YNiGe<sub>2</sub> (Cmcm), r²SCAN geometry, a < c < b setting / r²SCAN / mean Fermi velocity: 6.39 ×10⁵ m/s
YRe<sub>4</sub>Si<sub>2</sub> (P4<sub>2</sub>/mnm), relaxed using the r2SCAN functional / LAK / mean Fermi velocity: 4.54 ×10⁵ m/s
Os<sub>2</sub>B<sub>3</sub> (P6<sub>3</sub>/mmc), relaxed using the r2SCAN functional / LAK / mean Fermi velocity: 8.00 ×10⁵ m/s
LuRe2 (P63/mmc), r2SCAN structure / r2SCAN with spin–orbit coupling / mean Fermi velocity: 4.28 ×10⁵ m/s
ZrTi2O (Cmmm), r2SCAN structure, axes c < a < b / LAK / mean Fermi velocity: 4.12 ×10⁵ m/s
YAuGe (P6<sub>3</sub>mc), relaxed using the r2SCAN functional / LAK / mean Fermi velocity: 4.18 ×10⁵ m/s
Mg<sub>2</sub>Pb (Pnma), relaxed using the r2SCAN functional, b the shortest axis and c the longest / r2SCAN with spin–orbit coupling / mean Fermi velocity: 7.24 ×10⁵ m/s
V<sub>2</sub>Al<sub>5</sub>Ge<sub>5</sub> (Cmcm), r²SCAN geometry, a < c < b setting / r²SCAN / mean Fermi velocity: 4.13 ×10⁵ m/s